First-principles data

The etch step (*Si)SiHF2 + HF(g) → *SiH + SiHF3(g) (HF breaking the last Si-Si back bond) on Si(111) with every top Si atom bearing a single H (1.15 nm² supercell) was studied in r²SCAN+rVV10 (remark: not checked against measurements), where its E_ads of the reactant prior to reaction (more negative = stronger binding) equals -0.28 eV, its reaction energy ΔE = E(separated products) − E(separated reactants) equals -1.44 eV, its reaction energy before product desorption, relative to the separated reactants equals -1.60 eV and its reaction energy of the product desorption step equals 0.16 eV.
Within HSE06-D3(BJ)//r²SCAN+rVV10 with a CCSD(T) cluster correction, the etch step (*O)2SiF2 + Cl2(g) → (*O)SiClF2 + *OCl (Cl2 breaking the Si-O back bond; once the site has reacted with 1 HF) on a-SiO₂ surface with OH coverage of 4.1 nm⁻² (reacting Si: initial d(Si-F) = 1.57, 1.58 Å, d(Si-O) = 1.61, 1.61 Å, 1.61 Å bond broken, 1.45 nm² supercell) (remark: not checked against measurements; one patch of a glass that a learned potential made; one site of one small amorphous model; the surface is metastable, as it has a lower form) is found to have an E_ads = E(surface + reactant) − E(surface) − E(reactant) of -0.34 eV and an E_rxn (product minus isolated reactants) of 1.03 eV.